β-Si3N4(0001) with surface densities of 6.0 nm⁻² for NH2 and 6.0 nm⁻² for NH, band of the Hf-N stretch of NH2 bonded to Hf (the higher in wavenumber of 2 such; one mode per cell) at the reacting site after the step N-HfCl2(NH2)* + NH3 → N-HfCl(NH2)2* + HCl (earlier: HfCl4 binds at N-H and loses Cl as HCl, then NH3 replaces the grafted group's Cl with NH2, releasing HCl), in-plane cell area of 1.5 nm² / rev-vdW-DF2 (remark: the product may have lower forms) / average length of the bonds undergoing the stretching vibration: 2.088 Å
α-cristobalite SiO2(101) surface with 4.9 single silanol groups per nm², band of the Si-O stretch of OH bonded to Si (mixed with the bend of OH bonded to Si; motion of the slab's own bonds; 6 modes per cell) at the reacting site before the step O-H* + SiMe2(NMe2)2 → O-SiMe(NMe2)2* + CH4, in-plane cell area of 1.6 nm² / rev-vdW-DF2 / average length of the bonds undergoing the stretching vibration: 1.645 Å
OH-covered monoclinic HfO2(-111) (2.3 terminal OH nm⁻², 2.3 bridging OH nm⁻²), band of the Al-C stretch of CH3 bonded to Al and Hf (mixed with the Al-O stretch of OH bonded to Al and Hf; one mode per cell) at the reacting site after the step O-H* + AlMe3 → O-AlMe2* + CH4, in-plane cell area of 1.3 nm² / rev-vdW-DF2 (remark: the product may have lower forms) / average length of the bonds undergoing the stretching vibration: 2.021 Å
otherwise clean Si(001)-2×1, band of the antisymmetric Ge-Si stretch of SiH bonded to two Ge and Si (mixed with the motion of the slab's own bonds; one mode per cell) at the reacting site after the step SiH2* → SiH* + H* (bridging neighbouring atoms of two dimers in one row (Ge and Ge)), 2.4 nm² cell / PBEsol (remark: the product may have lower forms) / average length of the bonds undergoing the stretching vibration: 2.404 Å